First-principles data

[DD-PBE0 on HSE06 geometries] baddeleyite-type HfO2, C(O)-W(Hf) complex, charge -2, spin 1, on the O site with 4 Hf at a mean 2.20 Å, about C1 symmetry, nucleus: Hf with 7 O at 2.03 to 2.27 Å, 3.92 Å from the atom with the most spin (remark: hardly checked against measurements for such a metal; the isotropic part lacks core polarization): isotropic ¹⁷⁷Hf hyperfine coupling a = 6.73 MHz, axial ¹⁷⁷Hf hyperfine coupling b (A∥ = a + 2b) = -0.19 MHz
[transition-state theory on r²SCAN+rVV10] fluorinated bixbyite Y2O3(111) at 9.3 F/nm², etch step *YF3 + *O + HF(g) + HF(g) → *YF3-F + *O-H + HF(g) (HF splitting its H-F bond over YF3 and O, with a second HF as the proton's relay), cell area 1.94 nm² (remark: not checked against measurements; the products lie above the transition state; the surface has many forms, and lower ones may exist): log10 of the rate constant of crossing the barrier in s⁻¹ (from the adsorbed state, 25 °C) = -2.2, log10 of the rate constant of crossing the barrier in s⁻¹ (from the adsorbed state, 250 °C) = 4.4, log10 of the rate constant of crossing the barrier in s⁻¹ (from the adsorbed state, 600 °C) = 8.0
[PBEsol ΔSCF on r²SCAN+rVV10 geometries] hydroxylated α-Al2O3(0001) slab carrying 15.3 bridging OH groups per square nanometer of surface, C atom (in C4H13AlN; bonded to 3 H and C) of the adsorbed product of the step O-H* + AlH3(NEtMe2) → O-AlH2(NEtMe2)* + H2, surface coverage 0.73 nm⁻² (remark: not checked against measurements; the product may have lower forms): core-level C 1s binding-energy shift (relative to C bonded to 3 H and C in gaseous AlH3(NEtMe2)) = -1.53 eV
[DFT-HSE06] ordered Hf0.5Zr0.5O2 (Pc, #7), N(O)-N(O) complex, polar orthorhombic phase, Hf and Zr in alternate (001) planes, charge +3, spin 1/2, on the O site with 2 Hf and 1 Zr at a mean 2.11 Å and the O site with 2 Hf and 2 Zr at a mean 2.19 Å, about C1 symmetry, nucleus: N with 1 N at 1.17 Å, 2 Hf at 2.26 to 2.70 Å and 1 Zr at 2.42 Å, part of the defect and with the most spin: net p spin on the atom (in its PAW sphere) = 0.300 electrons
[HSE06 ΔSCF on r²SCAN+rVV10 geometries] TiO2(110) (rutile, clean surface), surface Ti atom (bonded to 5 O, and to C of the adsorbate; 0.9 Å below the adsorbate-free surface's top heavy atom) beside the adsorbed product of the step AlMe3 → AlMe2* + Me*, surface coverage 0.87 nm⁻² (remark: its lab check passed, but had no case like this; the product may have lower forms; less sure, as electrons probably drifted into a level that the hole pulls down; less sure for a transition metal in a compound): core-level Ti 2p3/2 binding-energy shift (relative to the substrate's own line) = -0.56 eV
[optB86b-vdW on r²SCAN geometries] Ru (P63/mmc, #194), Rh diffusing by the vacancy mechanism, substitutional on the Ru site, paired with V_Ru (remark: not checked against measurements): migration barrier (within the (001) plane) = 2.30 eV, upper bound on the migration barrier (in all three dimensions) = 2.31 eV, top of the highest hop in which the guest moves (above the lowest guest-vacancy pair) = 2.18 eV, solute-vacancy binding energy (positive if they attract) = 0.11 eV
[G0W0@ωB97X-D3(BJ)//ωB97X-D3(BJ)] gaseous La(NMe2)2(OH), name: bis(dimethylamido)(hydroxo)lanthanum (remark: not checked against measurements): binding energy of occupied level 7 (counted from the highest, with levels of like energy grouped) = 12.4 eV, binding energy of occupied level 8 (counted from the highest, with levels of like energy grouped) = 12.7 eV, binding energy of occupied level 9 (counted from the highest, with levels of like energy grouped) = 13.4 eV, binding energy of occupied level 10 (counted from the highest, with levels of like energy grouped) = 14.2 eV, binding energy of occupied level 11 (counted from the highest, with levels of like energy grouped) = 14.6 eV, binding energy of occupied level 12 (counted from the highest, with levels of like energy grouped) = 14.8 eV
[RPBE ΔSCF on r²SCAN+rVV10 geometries] Ir(111) surface with a 1/4 ML (2×2) oxygen overlayer in fcc hollow sites, Cl atom (bonded to Ir of the surface) of reacted WOCl4 (split into Cl3OW (on Ir and O) and Cl (on Ir)), surface coverage 0.98 nm⁻² (remark: its lab check passed, but had no case like this; other products may be lower): core-level Cl 2p3/2 binding energy (from the Fermi level, calibrated to one measured line) = 196.98 eV